First-principles data

| crystal | symmetry | functional | result |
|---|---|---|---|
| SrPt2Cd4 | P42/mnm | r²SCAN | mean Bader charge (Sr) 1.45 e; mean Bader charge (Pt) -1.18 e; mean Bader charge (Cd) 0.23 e |
| Sr$_3$SeO$_6$ | P2$_1$/c | r²SCAN | mean Bader charge (Sr) 1.61 e; mean Bader charge (Se) 2.90 e; mean Bader charge (O) -1.29 e |